Simulation summary

Q: What does r2SCAN + spin-orbit coupling give for electrons in NaIn in Fd-3m (remark: The undoped crystal's own electrons and holes change the coefficient by 10 μV/K or more up to 10²¹ per cm³ at 300 K, up to 10²¹ at 600 K and up to 10²¹ at 900 K, and the second set's often at heavier doping and lower temperature too. Those values hang on the overlap, and on giving electrons and holes the same relaxation time. r2SCAN can close a real gap. HSE06 gives these bands no gap)?
A: The S (900 K, doping 1e+18 cm⁻³) is -33 uV/K, the S (900 K, doping 1e+19 cm⁻³) is -33 uV/K, the S (900 K, doping 1e+20 cm⁻³) is -36 uV/K and the S (900 K, doping 1e+21 cm⁻³) is -52 uV/K.

Q: What does HSE06 + spin-orbit coupling give for p-type conduction in epsilon-silver vanadium oxide in C2/m, no. 12?
A: The S (900 K, doping 1e+18 cm⁻³) is 784 uV/K, the S (900 K, doping 1e+19 cm⁻³) is 586 uV/K, the S (900 K, doping 1e+20 cm⁻³) is 388 uV/K and the S (900 K, doping 1e+21 cm⁻³) is 191 uV/K.

Q: What does r2SCAN + spin-orbit coupling give for p-type conduction in silver aluminum sulfide (AgAlS2) in R-3m, no. 166?
A: The S (900 K, doping 1e+18 cm⁻³) is 766 uV/K, the S (900 K, doping 1e+19 cm⁻³) is 568 uV/K, the S (900 K, doping 1e+20 cm⁻³) is 370 uV/K and the S (900 K, doping 1e+21 cm⁻³) is 184 uV/K.

Task: estimate the r2SCAN + spin-orbit coupling result for p-type conduction in Mg6Se5S in C2/m, no. 12.
Answer: S (900 K, doping 1e+18 cm⁻³) 736 uV/K, S (900 K, doping 1e+19 cm⁻³) 538 uV/K, S (900 K, doping 1e+20 cm⁻³) 342 uV/K and S (900 K, doping 1e+21 cm⁻³) 161 uV/K

Task: estimate the r2SCAN + spin-orbit coupling result for holes in MgSnO3 in R3c.
Answer: S (900 K, doping 1e+18 cm⁻³) 893 uV/K, S (900 K, doping 1e+19 cm⁻³) 694 uV/K, S (900 K, doping 1e+20 cm⁻³) 496 uV/K and S (900 K, doping 1e+21 cm⁻³) 299 uV/K

Task: estimate the r2SCAN + spin-orbit coupling result for free carriers (electrons) in CuAuSe4 in P2_1/m, no. 11 (remark: The undoped crystal's own electrons and holes change the coefficient by 10 μV/K or more up to 10¹⁸ per cm³ at 300 K, up to 10¹⁹ at 600 K and up to 10²⁰ at 900 K, and the second set's often at heavier doping and lower temperature too. Those values hang on the gap, and on giving electrons and holes the same relaxation time. r2SCAN usually makes a gap too narrow. HSE06 gives these bands a gap of 0.52 eV).
Answer: S (900 K, doping 1e+18 cm⁻³) -44 uV/K, S (900 K, doping 1e+19 cm⁻³) -68 uV/K, S (900 K, doping 1e+20 cm⁻³) -149 uV/K and S (900 K, doping 1e+21 cm⁻³) -81 uV/K

Task: estimate the HSE06 + spin-orbit coupling result for free carriers (electrons) in Ba5SrO6 in C2/m, no. 12.
Answer: S (900 K, doping 1e+18 cm⁻³) -654 uV/K, S (900 K, doping 1e+19 cm⁻³) -456 uV/K, S (900 K, doping 1e+20 cm⁻³) -261 uV/K and S (900 K, doping 1e+21 cm⁻³) -91 uV/K

Q: What does HSE06 + spin-orbit coupling give for holes in CuMg2GaS4 in I-42m?
A: The S (900 K, doping 1e+18 cm⁻³) is 838 uV/K, the S (900 K, doping 1e+19 cm⁻³) is 640 uV/K, the S (900 K, doping 1e+20 cm⁻³) is 442 uV/K and the S (900 K, doping 1e+21 cm⁻³) is 250 uV/K.